First-principles data

Calculations on the (0001) surface of Ca5Pt3 (P63/mcm) with r²SCAN yield a work function of 2.8 eV.